Calculated properties

r²SCAN+D3(BJ) gives Mo2W3S5Se5 (Cm) a volume per atom of 19.3 Å³/atom. HSE06 gives a neutral palladium antisite on the scandium site in Pd2ScLa (P4/mmm) (32-atom cell, μ_i = μ_i(pure element)) (remark: doubtful: it includes the strain energy of another functional's geometry) a formation energy of 0.69 eV. PBEsol gives Ni3Fe4(11-20) (R3m) (3.7 Å slab) a D(E) averaged from about 0.2 eV below to about 0.2 eV above E_F of 1.087 states/eV per atom, a spin polarization near the Fermi level of -60.98 % and a largest atomic spin magnetic moment of 2.933 μ_B. r2SCAN predicts that ZrIrSb (P-42m) has a ΔE_f of -0.79 eV per atom. r²SCAN+SOC gives In4Pd5Zr (P4/mmm) a D(E) averaged from about 0.2 eV below to about 0.2 eV above E_F of 0.372 states/eV per atom. LDA predicts that the (11-20) surface of Zr2TiVC4 (R3m) (7.9 Å film) (remark: doubtful: it includes the strain energy of another functional's geometry) has a surface energy σ of 3.37 J m-2. SCAN predicts that Cd2Mg (Fmmm) has a theoretical band gap E_g of 0.00 eV. HSE06 predicts that a neutral missing palladium atom in In4Pd2Rh (I4/mmm) (supercell of 28 atoms) has a D(E) averaged from about 0.4 eV below to about 0.4 eV above E_F of 0.384 states/eV per atom. r2SCAN predicts that Zn substituting for Ag in AgCu3 (P4/mmm) (25% Zn) has a D(E) averaged from about 0.4 eV below to about 0.4 eV above E_F of 0.280 states/eV per atom. HISS predicts that SnPb3Se4(110) (P4/mmm) (15.1 Å slab) (remark: doubtful: it includes the strain energy of another functional's geometry) has a surface energy σ of 0.20 J m-2. HSE12s gives NiPtHf2Si2(11-20) (R3m) (10.4 Å slab) a conduction band minimum below the vacuum level of 3.87 eV. M06-SX gives TiZrSe4 (P2/m) a D(E) averaged from about 0.4 eV below to about 0.4 eV above E_F of 0.021 states/eV per atom.